DFT results

TiN(111) terminated by a full O overlayer where the next N plane would sit, with one H per three O, RuO4 adsorbed, 0.93 nm² periodic slab model / r2SCAN+rVV10 (remark: not checked against measurements; includes a rearrangement of the surface) / adsorption energy for molecular (undissociated) adsorption, negative if favourable -3.50 eV
amorphous InGaZnO4 cooled from the melt at 270 K/ps, O atom (neighbours Zn at 1.96 Å (which has 4 O), Zn at 1.98 Å (4 O), In at 2.05 Å (4 O); 2.93 Å from the defect) at an O vacancy (charge +2; the missing O was bonded to 1 In and 2 Zn; nearest metals Zn at 1.9 Å, Zn at 2.3 Å, In at 2.4 Å, Zn at 3.3 Å and In at 3.3 Å) / HSE06 ΔSCF on r2SCAN geometries (remark: not checked against measurements; a learned potential made the glass; without the cell's charged background, about 0.2 eV higher per unit of positive charge) / O 1s core-level binding energy shift relative to the O average in the defect-free film -0.04 eV